Task: estimate the rev-vdW-DF2 result for the band of the bend of OH bonded to Si (mixed with the motion of the slab's own bonds; 4 modes per cell) on Si(100)-(2×1) with coadsorbed OH and H (one pair per dimer, all OH along one edge of the dimer row) (1.2 nm² cell).
Answer: harmonic wavenumber (intensity-weighted mean) 897 cm-1

Task: estimate the GGA-PBEsol result for the band of the antisymmetric C-H stretch of CH3 bonded to N (the highest in wavenumber of 3 such; one mode per cell) at the reacting site after the step O-H* + Mo(NtBu)2(NMe2)2 → O-Mo(NtBu)2(NMe2)* + HNMe2 on α-cristobalite SiO2(101) with a single-silanol density of 4.9 nm⁻² (1.6 nm² cell) (remark: such values missed their lab check in r2SCAN+rVV10; the product may have lower forms).
Answer: harmonic wavenumber 3054 cm-1